Simulation summary

Task: estimate the r2SCAN result for the F5 K1 Si1 (11-20) surface [R3m, no. 160].
Answer: surface energy per unit area 0.18 J m-2

Q: What does r2SCAN give for the (213) surface of V6WRu [I4/mmm]?
A: The surface energy per unit area is 3.29 J m-2.

Q: What does r2SCAN give for the (11-1) surface of PtZn3 [Cm]?
A: The surface energy per unit area is 1.31 J m-2.

Task: estimate the r2SCAN result for the (013) surface of MgCuZn [Imma].
Answer: surface energy per unit area 1.37 J m-2

Task: estimate the r2SCAN result for the (101) surface of Ni2GaSi3 [P-4m2] (no spin).
Answer: surface energy per unit area 1.29 J m-2

Q: What does r2SCAN give for the Cd1 In2 S8 Zr2 (013) surface [Imm2, no. 44]?
A: The surface energy per unit area is 0.42 J m-2.

Task: estimate the r2SCAN result for the Li6 Mg1 P1 Zn1 (10-10) surface [P3m1, no. 156].
Answer: surface energy per unit area 0.59 J m-2

Q: What does r2SCAN+U give for the (111) face of nickel niobate (NiNb2O6) [Pbcn, no. 60]?
A: The surface energy per unit area is 1.17 J m-2.

Q: What does r2SCAN give for the Ge1 Li8 O6 (21-30) surface [P63cm, no. 185]?
A: The surface energy per unit area is 1.07 J m-2.

Q: What does r2SCAN+rVV10 give for the (110) surface of Ag2HgGeSe2S2 [C2]?
A: The surface energy per unit area is 0.43 J m-2.

Q: What does r2SCAN+rVV10 give for the Bi1 Li7 S2 (100) surface [Pnma, no. 62]?
A: The surface energy per unit area is 0.56 J m-2.

Q: What does r2SCAN give for the ordered Mg0.75Hg0.25S (100) surface [P-43m, no. 215]?
A: The surface energy per unit area is 0.68 J m-2.

Task: estimate the PBEsol result for the (013) surface of ZrIrSi [Pnma].
Answer: surface energy per unit area 2.43 J m-2

Task: estimate the r2SCAN+rVV10 result for the (501) surface of B5AsP4 [C2221].
Answer: surface energy per unit area 2.19 J m-2

Q: What does r2SCAN give for the Bi1 Cs3 O3 (110) surface [P213, no. 198]?
A: The surface energy per unit area is 0.23 J m-2.

Experiment gives SiC (phase not stated) a mean surface energy of 2.8 J/m² (ceramic).
Q: What does r2SCAN give for the (100) face of silicon carbide (SiC) [Cmc21, no. 36]?
A: The surface energy per unit area is 2.37 J m-2.